Calculations on PdBiSe [P3m1] with HSE06 yield a density of states within about 0.4 eV of the Fermi energy of 0.358 states/eV per atom.
Calculations on NbCo5 [F-43m] with r²SCAN yield a density of states within about 0.4 eV of the Fermi energy of 1.153 states/eV per atom, a spin polarization near the Fermi level of -59.18 % and a largest on-site spin moment of 1.768 μB.
Calculations on ThCr2Si2-type SrRh2As2 with HSE06 yield a density of states within about 0.4 eV of the Fermi energy of 0.412 states/eV per atom.
Calculations on P substituting for C in TiNb3CN3 [Pm-3m] (1 in 4) with HSE06 yield a density of states within about 0.4 eV of the Fermi energy of 0.324 states/eV per atom.
With PBEsol, we obtain for a nanosheet of Hf2TiSe6 a density of states within about 0.4 eV of the Fermi energy of 0.276 states/eV per atom.
Calculations on Ge replacing Si in Co2PdSi2 [P4/mbm] (1/12 substitution) with MS0 yield a density of states within about 0.4 eV of the Fermi energy of 0.517 states/eV per atom.
With r²SCAN, we obtain for HfZrTa2Ge2 [I4mm] a density of states within about 0.4 eV of the Fermi energy of 0.439 states/eV per atom.
With PBEsol, we obtain for SrMo17C18 [R3m] a density of states within about 0.4 eV of the Fermi energy of 0.390 states/eV per atom.
With LDA, we obtain for LaMnAl3 [Pm-3m] a density of states within about 0.4 eV of the Fermi energy of 0.372 states/eV per atom.
With r²SCAN, we obtain for FePdNi6 [P-6m2] a density of states within about 0.4 eV of the Fermi energy of 1.031 states/eV per atom, a spin polarization near the Fermi level of -71.03 % and a largest on-site spin moment of 3.236 μB.
Calculations on La5FeAg2 [Pbam] with vdW-DF3-opt2 yield a density of states within about 0.4 eV of the Fermi energy of 1.141 states/eV per atom.
Calculations on Au2Ag2In [R3m] with AM05 yield a density of states within about 0.4 eV of the Fermi energy of 0.317 states/eV per atom.
With OFR2, we obtain for Co replacing Ir in Ta4Ir [I4/m] (1/5 substitution) a density of states within about 0.4 eV of the Fermi energy of 0.721 states/eV per atom.
With PBEsol, we obtain for Y9AgPd5Cu3 [Cm] (two dopants in close proximity) a density of states within about 0.4 eV of the Fermi energy of 0.692 states/eV per atom.
With LDA, we obtain for LaRh6Ge4 [P-6m2] a density of states within about 0.4 eV of the Fermi energy of 0.420 states/eV per atom.
With MS1, we obtain for neutral Zr on the Hf site (next to 3 C and 3 N) in Hf3Zr3CN3 [Cm] (supercell of 30 atoms) a density of states within about 0.4 eV of the Fermi energy of 0.492 states/eV per atom.
Calculations on the neutral Zr vacancy (next to 2 O) in Zr6CO [R32] (supercell of 32 atoms) with r²SCAN yield a density of states within about 0.4 eV of the Fermi energy of 0.787 states/eV per atom.
Calculations on Ti5Rh3 [P6_3/mcm] with r²SCAN yield a density of states within about 0.4 eV of the Fermi energy of 1.085 states/eV per atom.
Calculations on Cu replacing Ni in Ti2NiB2 [P4/mbm] (1/8 substitution) with PBEsol yield a density of states within about 0.4 eV of the Fermi energy of 0.623 states/eV per atom.
With SOGGA, we obtain for Sr replacing Ba in Ba2Mg6In [C2/m] (1/8 substitution) a density of states within about 0.4 eV of the Fermi energy of 0.634 states/eV per atom.
With LDA, we obtain for Ag7Cu2 [C2/m] a density of states within about 0.4 eV of the Fermi energy of 0.283 states/eV per atom.
Calculations on Hf substituting for Ti in Ti2Rh4Ni2B [I4/mmm] (1 in 8) with r²SCAN yield a density of states within about 0.4 eV of the Fermi energy of 0.542 states/eV per atom.
Calculations on Zn replacing Ni in Ni3CuS8 [R-3] (1/6 substitution) with PBEsol (remark: doubtful: the cells may be in different spin or electronic states, so their differences needn't come from the stated change) yield a density of states within about 0.4 eV of the Fermi energy of 0.562 states/eV per atom.
Calculations on P substituting for Se in Np3Se4 [I-43d] (12.5% P) with PBEsol yield a density of states within about 0.4 eV of the Fermi energy of 2.504 states/eV per atom, a spin polarization near the Fermi level of 96.10 %, a total spin magnetic moment of the cell of 24.98 μB and a largest on-site spin moment of 3.651 μB.